Simulation summary

compound	space group	system	method	remark	result
Ru-Ir-Co compound RuIr3Co3	P63/m, #176	neutral ruthenium vacancy defect, 28-atom cell	HSE06 hybrid DFT	-	electronic DOS in a window of about ±0.4 eV centered on the Fermi energy 0.430 states/eV per atom; spin polarization near E_F 16.39 %; largest on-site spin moment 2.319 Bohr magnetons
NiPtO3	R-3	-	HSE06 hybrid DFT	not the ground state	calculated maximum gap around the Fermi energy 3.380 eV; calculated HOMO-LUMO gap 3.380 eV; largest on-site spin moment 1.726 Bohr magnetons
NaAgN2O4	Fdd2	neutral O vacancy (3-fold site), 32-atom cell	DSH	-	calculated maximum gap around the Fermi energy 4.560 eV; calculated HOMO-LUMO gap 4.560 eV; total spin magnetic moment of the cell 2 Bohr magnetons; largest on-site spin moment 0.886 Bohr magnetons
CuBiSe2 (copper bismuth selenide)	Pnma, #62	magnesium incorporated on the copper sublattice, 25% Mg	r2SCAN meta-GGA	-	a 6.580 Å; unit-cell parameter b 4.104 Å; lattice parameter c 15.27 Å; ⟨d⟩ from the doped site to its 4 NNs 2.577 Å; change in average atomic volume 2.577 %
Pb3CdS4 (lead cadmium sulfide)	Imm2, #44	-	DFT (PBEsol)	without LO-TO splitting	highest phonon wavenumber at q = 0 (without LO–TO splitting) 254 cm-1
Sc4RhInGa2	R-3m	(10-10) surface, 4.1 Å film	HSE12s	doubtful: it includes the strain energy of another functional's geometry	γ_surf 1.37 J m-2
Ba2SrPbO5 (barium strontium lead oxide)	P-42m, #111	-	rev-vdW-DF2	doubtful: it includes the strain energy of another functional's geometry	alloy formation enthalpy from the P-43m parent compounds Ba3PbO5 and Sr3PbO5 0.902 meV per atom
Pb8Te (lead telluride)	-	(001) thin film, about 10 Å thick	r2SCAN meta-GGA	-	E_vac − E_F 3.86 eV